Task: estimate the ωB97M-V/C-PCM//B3LYP-D4 result for the aqueous cleavage of the Sn-O bond of SnF3-OSi(OH)3 (a cluster model of a silicate of Sn) by H3PO4 (3 further explicit waters, etchant at 1 mol/L, a path on which the metal first binds the new group) (remark: this method missed its lab check; includes the metal's uptake of water; the metal may hold too few waters; forms with a further bridge, which can be much lower, were left out).
Answer: ΔG of the reactant complex vs. separated reactants (25 °C) -136.6 kJ mol⁻¹, Gibbs energy of activation Δ‡G for TS1 measured from the isolated reactants (formation of the Sn-O bond, 25 °C) -88.8 kJ mol⁻¹, Gibbs free energy of the first intermediate (bond intact, new non-water ligand on the metal) relative to the separated reactants at 25 °C -145.6 kJ mol⁻¹, Gibbs energy of the 2nd intermediate with respect to the infinitely separated reactants at 25 °C (bond retained, new group other than water coordinated to the metal) -121.7 kJ mol⁻¹, TS3 free energy vs. free reactants (Sn-O bond rupture, 25 °C) -86.3 kJ mol⁻¹ and ΔG(separated reactants → product complex) at 25 °C -125.4 kJ mol⁻¹

Task: estimate the rev-vdW-DF2 result for Co(acac)2 adsorbed on Co/Si-terminated CoSi(100) precovered with 6.4 Cl per nm² (1.56 nm² cell, acac: acetylacetonate) (remark: this method missed its lab check on clean surfaces; it binds differently on the clean surface).
Answer: weakening of adsorption relative to the clean surface (positive if weaker) 1.57 eV

Task: estimate the r2SCAN+rVV10 result for BaTiO$_3$ perovskite with 1 Zn on Ti sites and 1 oxygen vacancy per 8 f.u. (energetically most favorable arrangement found, stress-free monoclinic cell (Cm)) (remark: not checked against measurements).
Answer: CN_eff(Ti) 5.2, maximum Ti displacement from the ideal position 0.19 Å, average Zn bond length 2.055 Å, minimum first-shell bond length R$_{min}$ of Zn 1.992 Å, CN_eff(Zn) 5 and maximum Zn displacement from the ideal position 0.13 Å

Task: estimate the DFT-LDA result for tetragonal (P42/nmc) Hf$_{0.5}$Zr$_{0.5}$O$_2$ with Se on 1.56% of the anion sites (cell and ions relaxed to zero stress, single Hf$_{16}$Zr$_{16}$O$_{63}$Se SQS cell) (remark: the same calculation in r2SCAN+rVV10 missed its lab check; the tetragonal cell is distorted, and is tetragonal only on average).
Answer: total energy relative to the ferroelectric orthorhombic phase (Pca21) 49.9 meV per formula unit

Task: estimate the HSE06-D3//r2SCAN+rVV10 result for GaMe3 adsorbed on Si(100)-(2×1), with one Br on each dimer atom (adsorbed without dissociation, 0.85/nm²) (remark: not checked against measurements; at best metastable, as a reacted form is lower in r2SCAN+rVV10).
Answer: adsorption energy (negative if bound) -0.47 eV

Q: What does PBEsol on r2SCAN geometries give for Mo migration by the interstitial mechanism in V2N (P-31m) (remark: not checked against measurements)?
A: The E$_m$ in the (001) plane is 1.18 eV, the barrier to long-range 3D migration is 1.43 eV and the dissolution energy of Mo at the rate-limiting saddle point (reference: bulk molybdenum) is 7.56 eV.

Q: What does r2SCAN on rescaled PBEsol geometries give for (0001) cleavage with Ir replacing Co atoms at the fracture plane in cobalt (Co) (#194) (1 Ir per 4 primitive in-plane unit cells (planar density 4.78 × 10¹⁴ cm⁻²), electrically neutral cell, fracture plane between layers initially 1.98 Å apart) (remark: the same calculation in PBEsol missed its lab check)?
A: The change in relaxed work of separation per Ir atom (bulk-to-surface segregation energy, negative if embrittling) is -0.20 eV and the relative change in relaxed cleavage energy compared with the pristine crystal is -3.4 %.

Task: estimate the r2SCAN meta-GGA result for a Sc–F defect pair (Sc$_{Si}$–F$_{i}$) in 4H-silicon carbide (4H polytype, charge -2, Cs symmetry, local vibrational mode: the 3rd highest of 4, mostly of atoms other than the defect's F, in a phonon gap) (remark: its lab check passed, but had no case like this).
Answer: harmonic frequency 670 1/cm

Task: estimate the r2SCAN meta-GGA result for an isolated [100] wire in vacuum, 1.49 nm in diameter, of Al$_3$Hf (#139) (Strukturbericht D0_22, repeat of 40 atoms (Al$_{30}$Hf$_{10}$), at 300 K, conduction parallel to the wire, partitioned within atomic spheres) (remark: partly reconstructed from the ideal cut; magnetic here, unlike the bulk, perhaps spuriously; functionals differ widely on its moments).
Answer: relative contribution of under-coordinated atoms to the ballistic conductance 76.0 %

Task: estimate the r2SCAN+rVV10 result for an N atom (bonded to 2 C and Hf) of intact adsorbed Hf(NMe2)4 on La$_2$O$_3$(0001) (hexagonal phase, clean surface) (θ = 0.83 nm⁻²).
Answer: N–C bond length 1.45 Å, N–Hf bond length 2.10 Å and z coordinate relative to the highest non-hydrogen atom of the slab without adsorbate 4.5 Å

Q: What does HSE06 hybrid DFT give for H_i defect in amorphous In-Ga-Mg oxide, cation ratio In:Ga:Mg = 1:1:1 (remark: a learned potential made the glass; the activation energy is too high, to judge by measurements on In-Ga-Zn oxides)?
A: The σ$_{Em}$,LR over samples, from the deepest site, q = +1 is 0.29 eV.

Task: estimate the HSE06 hybrid DFT result for a Ga vacancy near the interface of Al2O3 on In0.5Ga0.5As(110) (9.1 Å into the In0.5Ga0.5As from interface 2, the lower (110) face of In0.5Ga0.5As against Al2O3, at a site bonded to 4 As) (remark: one site in one model; this method missed its lab check).
Answer: effective U for charge state -2 0.14 eV

Task: estimate the r2SCAN+rVV10 with HSE06 band edges result for Ag on Ga's site in zinc-blende GaSb (F-43m) (remark: an unsure finite-size correction; spin-orbit coupling matters here, and is left out; less sure for a partly filled d or f shell; a charge may not be stable).
Answer: E(0/−1) - E$_{VBM}$ 0.16 eV, E$_{CBM}$ - E(0/−1) 0.72 eV, E(−1/−2) - E$_{VBM}$ 0.36 eV and E$_{CBM}$ - E(−1/−2) 0.52 eV

Q: What does DFT (PBEsol) give for the band of the rock of CH3 bonded to Si (the highest in wavenumber of 3 such; 3 modes per cell) at the reacting site before the step O-SiMe3* + SiH2Cl2 → O-SiH2Cl* + SiMe3Cl (earlier: SiMe3(NMe2) binds at O-H and loses NMe2 as HNMe2) on hydroxylated α-cristobalite SiO$_2$(101) (single silanols, 4.9 OH/nm²) (A$_{cell}$ = 1.6 nm²) (remark: not checked against measurements)?
A: The integrated IR absorption intensity per cell, polarised along the surface normal is 50 km/mol.

Q: What does RPBE//rev-vdW-DF2 give for HCO adsorbed on Ir(111) precovered with 2.5 Me-amd per nm² (1.61 nm² cell, Me-amd: N,N'-dimethylacetamidinate) (remark: the same calculation in rev-vdW-DF2 missed its lab check on clean surfaces; the clean surface's cell may differ in width)?
A: The weakening of adsorption relative to the clean surface (positive if weaker) is 0.04 eV.

Task: estimate the r2SCAN meta-GGA result for Bi on Y's site in cubic Y2O3 (Ia-3) (on the Y site with 6 O neighbours at a mean 2.28 Å, net spin 1 μB at charge -3 and 0 μB at charge -4) (remark: one charge is never the lowest (negative U); it has rearranged away from the named sites; the same atoms are lower as another defect).
Answer: configuration coordinate displacement ΔQ for the -3/-4 transition 3.43 amu^½ Å and largest shift in atomic position between the relaxed -3 and -4 charge states 0.26 Å

Task: estimate the PBEsol ΔSCF on r2SCAN+rVV10 geometries result for an N atom (in C6H6N; bonded to H and C, and to Si of the surface) of reacted aniline (split into C6H6N (on Si) and H (on N)) on bare (10$\bar{1}$0) face of beta-Si$_3$N$_4$ (θ = 0.76 nm⁻²) (remark: not checked against measurements; other products may be lower).
Answer: N 1s core-electron binding energy shift ΔCEBE relative to N with 2 H and C as bonded neighbours in aniline vapour -0.23 eV

Task: estimate the HSE06 ΔSCF on r2SCAN+rVV10 geometries result for a C atom (in C6H16HfN2; bonded to 2 H, N and C; one of 2 alike) of the adsorbed product of the step O-H* + O-Hf(NEtMe)3* → (O)2Hf(NEtMe)2* + HNEtMe (earlier: Hf(NEtMe)4 binds at O-H and loses NEtMe as HNEtMe) on am-InGaZnO$_4$ with a surface OH concentration of 6.9 per nm² (θ = 0.86 nm⁻²) (remark: not checked against measurements; one small patch, and a learned potential made the glass; the surface is metastable, as it has a lower form; the product may have lower forms).
Answer: shift in C 1s core binding energy relative to carbon attached to 2 H, N and another C in Hf(NMeEt)4 gas -0.16 eV

Task: estimate the DLPNO-CCSD(T)/CBS//B3LYP-D4 plus ωB97M-V/SMD solvation result for the aqueous cleavage of the Al-N bond of AlCl2(H2O)-NH2 (a cluster model of AlN) by acid hydrolysis with H3O⁺ (3 further explicit waters, etchant at 1 mol/L, hydrolysis) (remark: this method missed its lab check; the metal has fewer neighbors than in many solids, so may react far more easily than its film; the metal may hold too few waters; ωB97M-V's barriers on metals are below measured ones).
Answer: largest free energy barrier at 25 °C measured from the reactants or any preceding minimum 60.3 kJ mol⁻¹ and log10 of the Eyring rate constant per bond (s⁻¹) at 25 °C and 1 M etchant 2.2

Task: estimate the RPBE//rev-vdW-DF2 result for SiH$_2$* on Si-precovered Ni-terminated δ-Ni$_2$Si(100) (cell axes ordered b < a < c, 13.4 Si per nm²) (lateral cell area: 1.05 nm²) (remark: the same calculation in rev-vdW-DF2 missed its lab check on clean surfaces).
Answer: formation energy relative to SiH$_4$(g) and H$_2$(g) -0.20 eV and weakening of adsorption relative to the clean surface (positive if weaker) 0.56 eV

Q: What does LAK on r2SCAN geometries give for an O atom (bonded to 1 In and 3 Zn; 3.14 Å from the defect) (the higher in coupling of 2 such) at an O vacancy (charge 0; the missing O was bonded to 1 In, 1 Ga and 2 Zn; nearest metals Ga at 1.4 Å, Zn at 1.6 Å, Zn at 1.7 Å, In at 2.7 Å and Zn at 3.3 Å) in non-crystalline In–Ga–Zn oxide with [In]:[Ga]:[Zn] = 5:1:6 (remark: such values missed their lab check; a learned potential made the glass; the sign means little, as η is near 1)?
A: The ¹⁷O quadrupole coupling C_Q (eQV_zz/h) is 1.22 MHz.

Task: estimate the PBE0-D3(BJ)/SMD//B3LYP-D4 with 12 explicit outer waters result for NH$_2$OH binding to [Co(NH$_2$OH)$_2$(H$_2$O)$_4$]²⁺ in water (giving [Co(NH$_2$OH)$_3$(H$_2$O)$_3$]²⁺ + H$_2$O) (ligand, in any protonation state: hydroxylamine) (remark: the same calculation in ωB97M-V/SMD missed its lab check; the method's mean absolute error on like measurements is 3.3 log units).
Answer: log₁₀ K$_{bind}$ (25 °C) 2.7

Q: What does r2SCAN meta-GGA give for interstitial H in amorphous In-La oxide (In:La = 5:1) (charge +1, as a hydroxyl whose O is bonded to In at 2.28 Å, In at 2.35 Å, La at 2.79 Å, La at 2.85 Å, with the next O 1.84 Å from H) (remark: a learned potential made the glass; this method's wavenumbers just missed their lab check)?
A: The ω(O-H), harmonic stretch is 3291 1/cm, the interatomic distance of the O–H bond is 0.987 Å and the net charge on H by Bader partitioning is 0.59 e.

Task: estimate the PBEsol on r2SCAN geometries result for a Ni-on-Al substitution (Ni$_{Al}$) in platinum dialuminide (PtAl$_2$) (#225) (element-rich limits at μ$_i$ = μ$_i$(pure element) or where a vacancy formation energy reaches zero, other compounds neglected) (remark: not checked against measurements).
Answer: Ni impurity formation energy in the Pt-rich limit, referenced to bulk Ni 0.15 eV and Ni impurity formation energy in the Al-rich limit, referenced to bulk Ni 1.44 eV

Q: What does ωB97X-D3(BJ) give for the transition state of the gas-phase ligand exchange MoI4 + BCl3 → MoClI3 + BCl2I (triplet path, step 1 of 2)?
A: The B-I bond distance (bond that forms during the reaction) is 2.62 Å and the Mayer bond order for the boron–iodine bond established in the course of the reaction is 0.42.

Task: estimate the RPBE on rescaled r2SCAN geometries result for an isolated [100] wire in vacuum, 0.76 nm in diameter, of hafnium nitride (HfN) (#225) (18 atoms/cell, cell formula Hf$_9$N$_9$) (remark: not checked against measurements).
Answer: per-atom excess energy E$_{exc}$ vs. bulk (0 K) 0.640 eV per atom and energy relative to bulk, normalised to the nominal surface area (T = 0 K) 1.67 J m⁻²

Task: estimate the rev-vdW-DF2 result for the reaction Ru(cymene)(tmm)* → Ru(cymene)* + tmm* on Ru(0001) precovered with 7.5 CO per nm² (1.59 nm² cell, cymene: p-cymene, tmm: trimethylenemethane) (remark: this method missed its lab check on clean surfaces' barriers; the path may rise further; only an estimate, as no saddle converged).
Answer: E$_a$ from the adsorbed reactant 0.92 eV

Task: estimate the TASK result for the Ga_Al defect near the Al$_2$O$_3$-on-Al$_{0.25}$Ga$_{0.75}$N(0001) interface (2.8 Å deep in a-Al$_2$O$_3$ on Ga-face Al$_{0.25}$Ga$_{0.75}$N (0001), interface 1, 6 O neighbours) (remark: one site in one model; shallow levels aren't counted).
Answer: charge state stable throughout the band gap of Al$_{0.25}$Ga$_{0.75}$N 0.00 e

Task: estimate the r2SCAN meta-GGA result for an extra Rh atom in amorphous Sc2O3 (charge +1, mean over cells) (remark: not checked against measurements; a learned potential made the glass; the glass settles at the lowest site, which raises the barrier).
Answer: overall barrier to travel 10 Å from the most stable position 2.77 eV

Q: What does HSE06 on r2SCAN geometries give for an In atom (bonded to 6 O; to 5 O without the defect; 3.54 Å from the defect) at interstitial H (charge -1; as H on metal; nearest metals In at 1.8 Å, In at 3.0 Å, Ga at 3.1 Å, Ga at 3.2 Å and Ga at 3.2 Å) in non-crystalline In–Ga–Zn oxide with [In]:[Ga]:[Zn] = 1:4:1 (remark: such values missed their lab check, which had only other elements; a learned potential made the glass; usually not the lowest form at this charge; includes a lasting rearrangement of the glass)?
A: The ¹¹⁵In quadrupolar coupling constant C_Q is -219 MHz.

Q: What does r2SCAN + one-dimensional multiphonon theory with HSE06 coupling give for C on Si's site next to a vacancy of Ge in zinc-blende SiGe (F-43m) (an ordered alloy, net spin 1 μB at charge -1 and 0 μB at charge -2) (remark: the same atoms are lower as another defect; from an extrapolated curve; other routes probably dominate; such values missed their lab check badly, and real capture can be far faster)?
A: The hole trapping cross-section at room temperature, direct multiphonon mechanism, trap charge -2 before capture is 8e-19 cm².

Task: estimate the r2SCAN+rVV10//rev-vdW-DF2 result for SiH$_3$SiH$_2$ adsorbed at 0.7 iPr-DAD nm⁻² precoverage on the Si-terminated CoSi$_2$(111) surface (1.49 nm² cell, iPr-dad: 1,4-diisopropyl-1,4-diazabutadiene) (remark: the same calculation in rev-vdW-DF2 missed its lab check on clean surfaces; a bond is so stretched that an adsorbate may be little more than its pieces; the clean surface was searched harder than the layer; the clean surface's cell may differ in width).
Answer: weakening of adsorption relative to the clean surface (positive if weaker) 0.52 eV